Within r2SCAN+rVV10, ordered ZnTe0.25Se0.75 (space group #215) is found to have a Pugh's ductility index (B/G) of 2.23, a longitudinal sound velocity of 4.30 km/s, a shear wave velocity of 2.28 km/s, a mean sound speed of 2.54 km/s, a Debye temp. of 263 K and a minimum lattice contribution to the thermal conductivity of 0.59 W/(m K).
Hf(HPO4)2·H2O (space group #14) was studied in r2SCAN+rVV10, where its Pugh's ductility index (B/G) equals 0.87, its longitudinal sound velocity equals 4.00 km/s, its shear wave velocity equals 2.70 km/s, its mean sound speed equals 2.94 km/s, its Debye temp. equals 399 K and its minimum lattice contribution to the thermal conductivity equals 1.1 W/(m K).